Simulation summary

We ran r2SCAN meta-GGA on LaHfTaO₆ (P312, No. 149) and found that its formation energy is -3.58 eV per atom. When Sc₂MoN₄ (Pnma, No. 62) is calculated with DD-r²SCANH with spin-orbit coupling, the calculated band gap is 3.02 eV. When the (123̄2) face of ordered Mg₀.₅Cd₀.₅S (R32, No. 155) is calculated with r2SCAN meta-GGA, the surface energy is 0.38 J/m². When BaLa2PdPt2 (Pnma) is calculated with r²SCAN+rVV10, the volume is 26.2 Å³ per atom. When MgCd2Te3 (Imm2) is calculated with HSE06 hybrid DFT, the calculated least direct gap is 2.07 eV, the calculated band gap with spin-orbit coupling is 1.77 eV, the density is 5.02 g/cm³ and the energy above competing phases is 3 meV/atom. When YCu2InO4 (P-3m1) is calculated with r2SCAN meta-GGA, the formation energy is -1.94 eV per atom. We ran r2SCAN meta-GGA on MnN (I4/mmm, No. 139) and found that its formation energy is -0.40 eV per atom. We ran r2SCAN meta-GGA on Y₃IrS₆ (Ia3̄, No. 206) and found that its calculated band gap is 0.86 eV. When Sc₆V₂₄C₂₅ (P4/m, No. 83) is calculated with r2SCAN meta-GGA, the formation energy is -0.64 eV per atom. We ran r²SCAN+rVV10 on Ba4SbTe2Br (I4/mmm) and found that its volume is 42.4 Å³ per atom. We ran r²SCAN+rVV10 on ordered NaSn₁.₅Ge₀.₅As₂ (R3m, No. 160) and found that its volume is 24.5 Å³ per atom. We ran r2SCAN meta-GGA on K₃Ir₂H₉ (R3̄c, No. 167) and found that its volume is 14.7 Å³ per atom. We ran the study of doping limits (r²SCAN+rVV10, against HSE06's band edges) on Ca2TeSe (Pmmn) and found that its p-type doping limit above the valence-band top is -0.64 eV, its n-type doping limit below the conduction-band bottom is -1.16 eV and its higher doping limit is -0.64 eV. When Ba₂Cu₂HfTe₅ (C2/m, No. 12) is calculated with r2SCAN meta-GGA, the shear modulus is 19 GPa and the Young's modulus is 50 GPa. When the (112) face of Ru₄ZnGa₂Sn (P4/mmm, No. 123) is calculated with r2SCAN meta-GGA, the adsorption energy of whole H2O in r2SCAN is -0.48 eV. We ran r²SCAN+rVV10 on AcTe (Fm3̄m, No. 225) and found that its density is 7.94 g/cm³, its cohesive energy is 4.94 eV/atom and its states at Fermi level is 0.617 per eV per atom.